Calculated properties

At the GGA-PBEsol level, tin on the indium site (Sn_In) in corundum-type In2O3 (25% Sn substitution) shows a lattice constant a of 5.557 Å, a lattice constant c of 14.59 Å, a mean distance from the doped site to its 6 nearest neighbours of 2.150 Å and a change in volume per atom of 2.356 %. In the lab, La2Sb (I4/mmm) shows a = 4.626, c = 18.06 Å (powder, 298 K, X-ray diffraction) and a density of 6.87 g/cm³ (298 K, X-ray density). According to GGA-PBE, tetragonal La2Sb in I4/mmm has a lattice constant a of 4.653 Å, a lattice constant c of 18.23 Å, a density of 6.722 g/cm³, a mean distance to the nearest neighbour of 3.323 Å and a shortest distance between two atoms of 3.290 Å.